First-principles data

Formula & Case & Method & Remark & log10[uptake rate on Cu(111) / uptake rate on SiO2] at 150 °C & log10[uptake rate on Cu(111) / uptake rate on SiO2] at 250 °C & log10[uptake rate on Cu(111) / uptake rate on SiO2] at 350 °C \\
\hline
pair of bare Cu(111) and, as its reference, amorphous SiO2 with 4.1 OH/nm² & initial uptake of tetraisopropoxohafnium with no inhibitor, precursor at 10 Pa & transition-state theory on r2SCAN+rVV10 (no better than guessing on published processes) & this method missed its lab check on sticking probabilities; first steps on ideal surfaces, not a film's selectivity; one patch of a glass that a learned potential made; the slab has a lower form; this approach missed its lab check on selectivity; uptake on Cu(111) may be too high & 0.0 & 0.0 & -0.1 \\